Relaxed structures from a DFT study of Nb on Si's site at the Si core of the Frank partial of vacancy type in SiC (P63mc)

They can include metastable forms and reference structures, such as a clean host or a free molecule. Learned potentials proposed many of the starting structures, and made any amorphous part.

The defect in the perfect supercell (C384NbSi383, charge +1), relaxed in r2SCAN:
768
Lattice="15.992 -20.1532 0 15.992 20.1532 0 0 0 12.3107" pbc="T T T"
C 17.769 -15.736 0
Si 15.991 -15.11 -0.001
C 10.661 -13.227 0
C 15.992 -13.225 0
C 21.323 -13.225 -0.001
Si 14.215 -12.593 0
Si 19.547 -12.594 0
C 8.885 -10.702 0
C 14.215 -10.701 0
C 19.546 -10.701 0
Si 10.662 -10.078 0
Si 15.992 -10.076 0
Si 21.322 -10.077 0
C 10.663 -8.19 0
C 15.992 -8.189 0
C 21.322 -8.189 0
Si 7.113 -7.562 -0.001
Si 12.44 -7.558 0
Si 17.769 -7.557 0
Si 23.098 -7.559 0
C 7.114 -5.666 -0.001
C 12.441 -5.664 0
C 17.769 -5.663 0
C 23.098 -5.664 0
Si 10.666 -5.04 0
Si 15.993 -5.039 0
Si 21.32 -5.04 0
Si 26.647 -5.042 0
C 10.666 -3.152 0
C 15.993 -3.151 0
C 21.321 -3.151 0
C 26.647 -3.152 -0.001
Si 8.893 -2.52 -0.001
Si 14.217 -2.52 0
Si 19.544 -2.52 0
Si 24.868 -2.52 0
C 8.888 -0.625 0
C 14.216 -0.625 0
C 19.545 -0.625 0
C 24.874 -0.625 0
Si 10.666 -0.001 0
Si 15.993 -0.002 0
Si 21.32 -0.001 0
Si 26.646 0.001 -0.001
C 5.335 1.89 -0.001
C 10.663 1.887 0
C 15.992 1.887 0
C 21.322 1.887 0
C 26.652 1.888 0
Si 7.114 2.522 -0.001
Si 12.441 2.518 0
Si 17.769 2.517 0
Si 23.098 2.519 0
Si 28.425 2.523 -0.001
C 7.109 4.415 0
C 12.439 4.413 0
C 17.769 4.412 0
C 23.099 4.413 0
C 28.43 4.415 0
Si 5.334 5.042 -0.001
Si 10.662 5.036 0
Si 15.992 5.035 0
Si 21.322 5.036 0
Si 26.651 5.039 0
C 10.661 6.925 0
C 15.992 6.924 0
C 21.323 6.925 0
Si 8.884 7.556 0
Si 14.215 7.553 0
Si 19.546 7.553 0
Si 24.877 7.556 0
C 14.214 9.449 0
C 19.547 9.449 0
C 8.884 9.451 0
Si 10.659 10.073 0
Si 15.992 10.067 -0.001
C 10.659 11.963 0
Si 12.434 12.589 -0.001
C 12.436 14.488 0
Si 15.097 -17.624 1.539
C 15.103 -15.735 1.539
Si 13.324 -15.112 1.539
Si 18.659 -15.11 1.539
C 13.326 -13.226 1.539
C 18.658 -13.225 1.539
Si 11.549 -12.595 1.539
Si 16.881 -12.593 1.539
C 11.55 -10.701 1.539
C 16.881 -10.7 1.539
C 22.211 -10.701 1.539
Si 7.998 -10.08 1.539
Si 13.327 -10.077 1.539
Si 18.657 -10.076 1.539
C 7.998 -8.191 1.539
C 13.328 -8.189 1.539
C 18.657 -8.189 1.539
C 23.987 -8.19 1.539
Si 9.777 -7.559 1.539
Si 15.105 -7.557 1.539
Si 20.433 -7.558 1.539
Si 25.762 -7.56 1.539
C 9.777 -5.664 1.539
C 15.105 -5.663 1.539
C 20.433 -5.663 1.539
C 25.763 -5.664 1.539
Si 8.004 -5.042 1.539
Si 13.329 -5.04 1.539
Si 18.657 -5.039 1.539
Si 23.984 -5.04 1.539
C 2.798 -3.195 1.539
C 8.004 -3.153 1.539
C 13.329 -3.151 1.539
C 18.657 -3.151 1.539
C 23.984 -3.151 1.539
C 29.312 -3.15 1.539
Si 6.236 -2.519 1.539
Si 11.554 -2.52 1.539
Si 16.881 -2.52 1.539
Si 22.207 -2.52 1.539
Si 27.526 -2.519 1.539
C 6.224 -0.625 1.539
C 11.552 -0.625 1.539
C 16.881 -0.625 1.539
C 22.209 -0.625 1.539
C 27.538 -0.625 1.539
C 0.889 -0.509 1.539
Si 2.708 0.032 1.539
Si 8.004 0.001 1.539
Si 13.329 -0.002 1.539
Si 18.657 -0.001 1.539
Si 23.984 -0.001 1.539
Si 29.308 0.005 1.539
C 2.675 1.905 1.539
C 7.999 1.888 1.539
C 13.328 1.887 1.539
C 18.657 1.887 1.539
C 23.987 1.888 1.539
C 29.317 1.889 1.539
Si 4.455 2.531 1.539
Si 9.777 2.519 1.539
Si 15.105 2.518 1.539
Si 20.433 2.518 1.539
Si 25.762 2.52 1.539
C 4.446 4.42 1.539
C 9.774 4.413 1.539
C 15.104 4.413 1.539
C 20.434 4.413 1.539
C 25.765 4.414 1.539
Si 7.998 5.039 1.539
Si 13.327 5.035 1.539
Si 18.657 5.035 1.539
Si 23.987 5.037 1.539
C 7.996 6.926 1.539
C 13.326 6.924 1.539
C 18.658 6.925 1.539
C 23.988 6.925 1.539
Si 6.22 7.558 1.539
Si 11.549 7.554 1.539
Si 16.881 7.552 1.539
Si 22.212 7.554 1.539
C 11.549 9.45 1.539
C 16.881 9.449 1.539
C 22.212 9.45 1.539
Si 7.995 10.075 1.539
Si 13.325 10.069 1.539
Si 18.659 10.068 1.539
C 13.324 11.961 1.539
C 18.66 11.961 1.539
Si 15.099 12.58 1.539
Si 20.445 12.578 1.539
C 15.1 14.484 1.539
C 20.453 14.473 1.539
Si 13.317 15.108 1.539
Si 18.681 15.064 1.539
Nb 16.882 17.631 1.539
Si 15.97 -20.121 3.113
C 15.987 -18.248 3.085
Si 17.771 -17.624 3.081
C 17.769 -15.736 3.078
Si 15.991 -15.11 3.079
C 10.661 -13.227 3.078
C 15.992 -13.225 3.078
C 21.323 -13.225 3.078
Si 14.215 -12.593 3.078
Si 19.547 -12.594 3.078
C 8.885 -10.702 3.078
C 14.215 -10.701 3.078
C 19.546 -10.701 3.078
Si 10.662 -10.078 3.078
Si 15.992 -10.076 3.078
Si 21.322 -10.077 3.078
C 10.663 -8.19 3.078
C 15.992 -8.189 3.078
C 21.322 -8.189 3.078
Si 7.113 -7.562 3.078
Si 12.44 -7.558 3.078
Si 17.769 -7.557 3.078
Si 23.098 -7.559 3.078
C 7.114 -5.666 3.079
C 12.441 -5.664 3.078
C 17.769 -5.663 3.078
C 23.098 -5.664 3.078
Si 5.343 -5.047 3.082
Si 10.666 -5.04 3.078
Si 15.993 -5.039 3.078
Si 21.32 -5.04 3.078
Si 26.647 -5.042 3.078
C 5.357 -3.154 3.087
C 10.666 -3.152 3.078
C 15.993 -3.151 3.078
C 21.321 -3.151 3.078
C 26.647 -3.152 3.079
Si 3.6 -2.515 3.106
Si 8.893 -2.52 3.079
Si 14.217 -2.52 3.078
Si 19.544 -2.52 3.078
Si 24.868 -2.52 3.078
C 3.562 -0.622 3.08
C 8.888 -0.625 3.078
C 14.216 -0.625 3.078
C 19.545 -0.625 3.078
C 24.874 -0.625 3.078
C 30.201 -0.622 3.082
Si 5.346 0.005 3.08
Si 10.666 -0.001 3.078
Si 15.993 -0.002 3.078
Si 21.32 -0.001 3.078
Si 26.646 0.001 3.079
C 5.335 1.89 3.078
C 10.663 1.887 3.078
C 15.992 1.887 3.078
C 21.322 1.887 3.078
C 26.652 1.888 3.078
Si 7.114 2.522 3.078
Si 12.441 2.518 3.078
Si 17.769 2.517 3.078
Si 23.098 2.519 3.078
Si 28.425 2.523 3.079
C 7.109 4.415 3.078
C 12.439 4.413 3.078
C 17.769 4.412 3.078
C 23.099 4.413 3.078
C 28.43 4.415 3.078
Si 5.334 5.042 3.079
Si 10.662 5.036 3.078
Si 15.992 5.035 3.078
Si 21.322 5.036 3.078
Si 26.651 5.039 3.078
C 10.661 6.925 3.078
C 15.992 6.924 3.078
C 21.323 6.925 3.078
Si 8.884 7.556 3.078
Si 14.215 7.553 3.078
Si 19.546 7.553 3.078
Si 24.877 7.556 3.078
C 14.214 9.449 3.078
C 19.547 9.449 3.078
C 8.884 9.451 3.078
Si 10.659 10.073 3.078
Si 15.992 10.067 3.078
Si 21.326 10.069 3.079
C 10.659 11.963 3.078
C 15.991 11.96 3.079
C 21.327 11.959 3.08
Si 12.434 12.589 3.078
Si 17.771 12.581 3.08
C 12.436 14.488 3.078
C 17.77 14.485 3.079
Si 15.98 15.064 3.096
Si 14.166 17.638 3.099
C 15.925 16.957 3.189
Si 15.096 -17.621 4.625
C 15.102 -15.733 4.619
Si 13.324 -15.111 4.617
Si 18.659 -15.111 4.617
C 13.326 -13.225 4.617
C 18.658 -13.226 4.617
Si 11.549 -12.595 4.617
Si 16.881 -12.593 4.617
C 11.55 -10.701 4.617
C 16.881 -10.7 4.616
C 22.211 -10.701 4.617
Si 7.998 -10.08 4.617
Si 13.327 -10.077 4.617
Si 18.657 -10.076 4.617
C 7.999 -8.191 4.617
C 13.328 -8.189 4.617
C 18.657 -8.189 4.617
C 23.987 -8.19 4.617
Si 9.777 -7.559 4.617
Si 15.105 -7.557 4.617
Si 20.433 -7.558 4.617
Si 25.762 -7.56 4.617
C 9.777 -5.664 4.617
C 15.105 -5.663 4.617
C 20.433 -5.664 4.616
C 25.762 -5.665 4.617
Si 8.004 -5.041 4.618
Si 13.329 -5.04 4.617
Si 18.657 -5.039 4.616
Si 23.983 -5.04 4.617
C 8.007 -3.152 4.62
C 13.329 -3.151 4.617
C 18.657 -3.151 4.616
C 23.984 -3.151 4.617
C 29.296 -3.155 4.631
C 2.668 -3.15 4.619
Si 6.238 -2.519 4.625
Si 11.555 -2.52 4.617
Si 16.881 -2.52 4.616
Si 22.206 -2.52 4.617
Si 27.522 -2.519 4.623
C 0.888 -0.622 4.622
C 6.225 -0.625 4.619
C 11.552 -0.625 4.617
C 16.881 -0.625 4.616
C 22.209 -0.625 4.617
C 27.536 -0.625 4.618
Si 2.671 0.006 4.622
Si 8.004 0.001 4.618
Si 13.329 -0.002 4.617
Si 18.657 -0.001 4.616
Si 23.983 -0.001 4.617
Si 29.307 0.005 4.625
C 2.666 1.889 4.617
C 7.999 1.888 4.617
C 13.328 1.887 4.617
C 18.657 1.887 4.616
C 23.987 1.888 4.617
C 29.316 1.89 4.618
Si 4.446 2.523 4.617
Si 9.777 2.519 4.617
Si 15.105 2.518 4.617
Si 20.433 2.518 4.617
Si 25.761 2.52 4.617
C 4.443 4.415 4.616
C 9.774 4.413 4.617
C 15.104 4.412 4.617
C 20.434 4.413 4.617
C 25.765 4.414 4.617
Si 7.998 5.038 4.617
Si 13.327 5.035 4.617
Si 18.657 5.035 4.617
Si 23.987 5.037 4.617
C 7.996 6.926 4.617
C 13.326 6.924 4.617
C 18.658 6.924 4.617
C 23.988 6.925 4.617
Si 6.22 7.558 4.617
Si 11.549 7.554 4.617
Si 16.881 7.552 4.617
Si 22.212 7.554 4.617
C 11.548 9.449 4.617
C 16.881 9.449 4.617
C 22.213 9.45 4.617
Si 7.995 10.075 4.617
Si 13.324 10.068 4.617
Si 18.659 10.069 4.617
C 13.322 11.958 4.617
C 18.659 11.961 4.618
Si 15.098 12.577 4.623
Si 20.438 12.59 4.617
C 15.093 14.471 4.63
C 20.436 14.489 4.616
Si 13.315 15.105 4.622
Si 18.662 15.108 4.621
Si 16.885 17.638 4.663
Si 15.986 -20.147 6.163
C 15.991 -18.262 6.157
Si 17.769 -17.629 6.157
C 17.769 -15.738 6.155
Si 15.992 -15.11 6.157
C 10.661 -13.227 6.155
C 15.992 -13.225 6.156
C 21.323 -13.227 6.155
Si 14.215 -12.593 6.155
Si 19.546 -12.594 6.156
C 8.885 -10.702 6.156
C 14.216 -10.701 6.155
C 19.546 -10.701 6.155
Si 10.663 -10.078 6.155
Si 15.992 -10.076 6.155
Si 21.322 -10.077 6.155
C 10.663 -8.189 6.156
C 15.992 -8.189 6.155
C 21.322 -8.189 6.155
Si 7.111 -7.56 6.156
Si 12.44 -7.558 6.155
Si 17.769 -7.557 6.155
Si 23.097 -7.559 6.155
C 7.11 -5.664 6.155
C 12.441 -5.664 6.155
C 17.769 -5.663 6.155
C 23.097 -5.664 6.155
Si 5.336 -5.042 6.157
Si 10.666 -5.04 6.156
Si 15.993 -5.039 6.155
Si 21.32 -5.04 6.155
Si 26.645 -5.042 6.157
C 5.336 -3.151 6.156
C 10.667 -3.151 6.156
C 15.993 -3.151 6.155
C 21.32 -3.151 6.155
C 26.643 -3.153 6.159
Si 3.564 -2.518 6.162
Si 8.894 -2.52 6.157
Si 14.218 -2.52 6.155
Si 19.544 -2.52 6.155
Si 24.866 -2.52 6.157
C 3.556 -0.625 6.156
C 8.888 -0.625 6.156
C 14.216 -0.625 6.155
C 19.545 -0.625 6.155
C 24.872 -0.625 6.156
C 30.205 -0.625 6.156
Si 5.337 0.002 6.157
Si 10.666 -0.001 6.156
Si 15.993 -0.002 6.155
Si 21.32 -0.001 6.155
Si 26.646 0.001 6.157
C 5.332 1.888 6.155
C 10.663 1.887 6.155
C 15.993 1.887 6.155
C 21.322 1.887 6.155
C 26.651 1.888 6.156
Si 7.111 2.52 6.156
Si 12.441 2.518 6.155
Si 17.769 2.517 6.155
Si 23.097 2.519 6.155
Si 28.425 2.523 6.157
C 7.108 4.414 6.155
C 12.439 4.413 6.155
C 17.769 4.412 6.155
C 23.099 4.413 6.155
C 28.429 4.415 6.156
Si 5.332 5.039 6.156
Si 10.662 5.036 6.155
Si 15.992 5.035 6.155
Si 21.322 5.036 6.155
Si 26.651 5.039 6.155
C 10.661 6.925 6.155
C 15.992 6.924 6.155
C 21.323 6.925 6.155
Si 8.884 7.556 6.155
Si 14.215 7.553 6.155
Si 19.547 7.554 6.155
Si 24.876 7.557 6.155
C 14.215 9.449 6.155
C 19.547 9.45 6.156
C 8.883 9.451 6.155
Si 10.659 10.072 6.156
Si 15.992 10.067 6.157
Si 21.325 10.072 6.156
C 10.659 11.962 6.156
C 15.993 11.958 6.158
C 21.324 11.963 6.156
Si 12.433 12.589 6.157
Si 17.769 12.589 6.156
C 12.432 14.486 6.158
C 17.768 14.488 6.156
Si 15.99 15.105 6.162
C 15.987 16.998 6.172
Si 14.206 17.634 6.162
Si 15.1 -17.628 7.694
C 15.103 -15.737 7.694
Si 13.325 -15.112 7.694
Si 18.659 -15.113 7.694
C 13.327 -13.226 7.694
C 18.658 -13.226 7.694
Si 11.549 -12.595 7.694
Si 16.881 -12.593 7.694
C 11.551 -10.701 7.694
C 16.881 -10.7 7.694
C 22.21 -10.702 7.694
Si 7.998 -10.079 7.694
Si 13.327 -10.077 7.694
Si 18.657 -10.076 7.694
C 7.998 -8.19 7.694
C 13.328 -8.189 7.694
C 18.657 -8.189 7.694
C 23.986 -8.19 7.694
Si 9.776 -7.559 7.694
Si 15.105 -7.557 7.694
Si 20.433 -7.558 7.694
Si 25.761 -7.561 7.694
C 9.775 -5.664 7.694
C 15.105 -5.663 7.694
C 20.433 -5.663 7.694
C 25.76 -5.666 7.694
Si 8.001 -5.041 7.694
Si 13.33 -5.04 7.694
Si 18.657 -5.039 7.694
Si 23.982 -5.041 7.694
C 2.667 -3.151 7.694
C 8.001 -3.151 7.694
C 13.33 -3.151 7.694
C 18.657 -3.151 7.694
C 23.981 -3.152 7.694
C 29.311 -3.154 7.694
Si 6.228 -2.519 7.694
Si 11.556 -2.52 7.694
Si 16.881 -2.52 7.694
Si 22.205 -2.52 7.694
Si 27.531 -2.52 7.694
C 0.889 -0.624 7.694
C 6.222 -0.625 7.694
C 11.553 -0.625 7.694
C 16.881 -0.625 7.694
C 22.208 -0.625 7.694
C 27.538 -0.625 7.694
Si 2.668 0.003 7.694
Si 8.002 0 7.694
Si 13.33 -0.001 7.694
Si 18.657 -0.002 7.694
Si 23.983 0 7.694
Si 29.311 0.002 7.694
C 2.666 1.889 7.694
C 7.998 1.888 7.694
C 13.328 1.887 7.694
C 18.657 1.887 7.694
C 23.986 1.888 7.694
C 29.317 1.889 7.694
Si 4.445 2.522 7.694
Si 9.776 2.519 7.694
Si 15.105 2.518 7.694
Si 20.433 2.518 7.694
Si 25.761 2.521 7.694
C 4.442 4.414 7.694
C 9.773 4.413 7.694
C 15.104 4.412 7.694
C 20.434 4.412 7.694
C 25.764 4.414 7.694
Si 7.997 5.038 7.694
Si 13.327 5.035 7.694
Si 18.657 5.035 7.694
Si 23.986 5.037 7.694
C 7.996 6.926 7.694
C 13.326 6.924 7.694
C 18.658 6.924 7.694
C 23.988 6.926 7.694
Si 6.219 7.558 7.694
Si 11.55 7.554 7.694
Si 16.881 7.552 7.694
Si 22.212 7.555 7.694
C 11.549 9.45 7.694
C 16.882 9.447 7.694
C 22.212 9.451 7.694
Si 7.994 10.074 7.694
Si 13.325 10.07 7.694
Si 18.658 10.071 7.694
C 13.325 11.96 7.694
C 18.658 11.962 7.694
Si 15.1 12.586 7.694
Si 20.436 12.592 7.694
C 15.099 14.484 7.694
C 20.435 14.489 7.694
Si 13.32 15.109 7.694
Si 18.66 15.11 7.694
Si 16.883 17.635 7.694
Si 15.987 -20.147 9.225
C 15.991 -18.262 9.232
Si 17.769 -17.629 9.231
C 17.769 -15.738 9.233
Si 15.992 -15.11 9.232
C 10.661 -13.227 9.233
C 15.992 -13.225 9.233
C 21.323 -13.227 9.233
Si 14.215 -12.593 9.233
Si 19.546 -12.594 9.233
C 8.886 -10.702 9.233
C 14.216 -10.701 9.233
C 19.546 -10.701 9.233
Si 10.663 -10.078 9.233
Si 15.992 -10.076 9.233
Si 21.322 -10.077 9.233
C 10.663 -8.189 9.233
C 15.992 -8.189 9.233
C 21.322 -8.189 9.233
Si 7.111 -7.56 9.233
Si 12.44 -7.558 9.233
Si 17.769 -7.557 9.233
Si 23.097 -7.559 9.233
C 7.11 -5.664 9.233
C 12.441 -5.664 9.233
C 17.769 -5.663 9.233
C 23.097 -5.664 9.233
Si 5.336 -5.042 9.232
Si 10.666 -5.04 9.232
Si 15.993 -5.039 9.233
Si 21.32 -5.04 9.233
Si 26.645 -5.042 9.232
C 5.336 -3.151 9.232
C 10.667 -3.151 9.232
C 15.993 -3.151 9.233
C 21.32 -3.151 9.233
C 26.643 -3.153 9.229
Si 3.564 -2.518 9.227
Si 8.894 -2.52 9.231
Si 14.218 -2.52 9.233
Si 19.544 -2.52 9.233
Si 24.866 -2.52 9.231
C 3.556 -0.625 9.232
C 8.888 -0.625 9.232
C 14.216 -0.625 9.233
C 19.545 -0.625 9.233
C 24.872 -0.625 9.232
C 30.205 -0.625 9.232
Si 5.337 0.002 9.232
Si 10.666 -0.001 9.232
Si 15.993 -0.002 9.233
Si 21.32 -0.001 9.233
Si 26.646 0.001 9.231
C 5.332 1.888 9.233
C 10.663 1.887 9.233
C 15.993 1.887 9.233
C 21.322 1.887 9.233
C 26.651 1.888 9.232
Si 7.111 2.52 9.233
Si 12.441 2.518 9.233
Si 17.769 2.517 9.233
Si 23.097 2.519 9.233
Si 28.425 2.523 9.231
C 7.108 4.414 9.233
C 12.439 4.413 9.233
C 17.769 4.412 9.233
C 23.099 4.413 9.233
C 28.429 4.415 9.233
Si 5.332 5.039 9.233
Si 10.662 5.036 9.233
Si 15.992 5.035 9.233
Si 21.322 5.036 9.233
Si 26.651 5.039 9.233
C 10.661 6.925 9.233
C 15.992 6.924 9.233
C 21.323 6.925 9.233
Si 8.884 7.556 9.233
Si 14.215 7.553 9.233
Si 19.547 7.554 9.233
Si 24.876 7.557 9.233
C 14.215 9.449 9.233
C 19.547 9.45 9.233
C 8.883 9.451 9.233
Si 10.659 10.072 9.233
Si 15.992 10.067 9.232
Si 21.325 10.072 9.233
C 10.659 11.962 9.233
C 15.993 11.958 9.231
C 21.324 11.963 9.233
Si 12.433 12.589 9.232
Si 17.769 12.589 9.232
C 12.432 14.486 9.231
C 17.768 14.488 9.233
Si 15.99 15.105 9.227
C 15.987 16.998 9.217
Si 14.206 17.634 9.227
Si 16.885 17.638 10.726
Si 15.096 -17.621 10.764
C 15.102 -15.733 10.77
Si 13.324 -15.111 10.771
Si 18.659 -15.111 10.771
C 13.326 -13.225 10.772
C 18.658 -13.226 10.772
Si 11.549 -12.595 10.772
Si 16.881 -12.593 10.771
C 11.55 -10.701 10.772
C 16.881 -10.7 10.772
C 22.211 -10.701 10.772
Si 7.998 -10.08 10.771
Si 13.327 -10.077 10.772
Si 18.657 -10.076 10.772
C 7.999 -8.191 10.771
C 13.328 -8.189 10.772
C 18.657 -8.189 10.772
C 23.987 -8.19 10.772
Si 9.777 -7.559 10.771
Si 15.105 -7.557 10.772
Si 20.433 -7.558 10.772
Si 25.762 -7.56 10.772
C 9.777 -5.664 10.771
C 15.105 -5.663 10.772
C 20.433 -5.664 10.772
C 25.762 -5.665 10.772
Si 8.004 -5.041 10.77
Si 13.329 -5.04 10.772
Si 18.657 -5.039 10.772
Si 23.983 -5.04 10.772
C 8.007 -3.152 10.769
C 13.329 -3.151 10.772
C 18.657 -3.151 10.772
C 23.984 -3.151 10.772
C 29.296 -3.155 10.758
C 2.668 -3.15 10.77
Si 6.238 -2.519 10.763
Si 11.555 -2.52 10.771
Si 16.881 -2.52 10.772
Si 22.206 -2.52 10.772
Si 27.522 -2.519 10.765
C 0.888 -0.622 10.767
C 6.225 -0.625 10.77
C 11.552 -0.625 10.772
C 16.881 -0.625 10.772
C 22.209 -0.625 10.772
C 27.536 -0.625 10.77
Si 2.671 0.006 10.767
Si 8.004 0.001 10.771
Si 13.329 -0.002 10.772
Si 18.657 -0.001 10.772
Si 23.983 -0.001 10.772
Si 29.307 0.005 10.764
C 2.666 1.889 10.772
C 7.999 1.888 10.771
C 13.328 1.887 10.772
C 18.657 1.887 10.772
C 23.987 1.888 10.772
C 29.316 1.89 10.77
Si 4.446 2.523 10.771
Si 9.777 2.519 10.771
Si 15.105 2.518 10.772
Si 20.433 2.518 10.772
Si 25.761 2.52 10.771
C 4.443 4.415 10.772
C 9.774 4.413 10.772
C 15.104 4.412 10.772
C 20.434 4.413 10.772
C 25.765 4.414 10.772
Si 7.998 5.038 10.771
Si 13.327 5.035 10.772
Si 18.657 5.035 10.772
Si 23.987 5.037 10.772
C 7.996 6.926 10.772
C 13.326 6.924 10.772
C 18.658 6.924 10.772
C 23.988 6.925 10.772
Si 6.22 7.558 10.771
Si 11.549 7.554 10.772
Si 16.881 7.552 10.772
Si 22.212 7.554 10.771
C 11.548 9.449 10.772
C 16.881 9.449 10.772
C 22.213 9.45 10.771
Si 7.995 10.075 10.772
Si 13.324 10.068 10.771
Si 18.659 10.069 10.771
C 13.322 11.958 10.771
C 18.659 11.961 10.771
Si 15.098 12.577 10.765
Si 20.438 12.59 10.771
C 15.093 14.471 10.759
C 20.436 14.489 10.772
Si 13.315 15.106 10.767
Si 18.662 15.108 10.767
C 15.925 16.957 12.2
Si 15.97 -20.12 12.276
C 15.987 -18.248 12.303
Si 17.771 -17.624 12.307
Si 5.343 -5.047 12.307
C 5.356 -3.154 12.302
Si 3.6 -2.515 12.283
C 3.562 -0.622 12.309
C 30.201 -0.622 12.307
Si 5.346 0.005 12.308
Si 21.326 10.069 12.309
C 15.991 11.96 12.309
C 21.327 11.959 12.308
Si 17.771 12.581 12.308
C 17.77 14.485 12.309
Si 15.98 15.064 12.293
Si 14.166 17.638 12.289
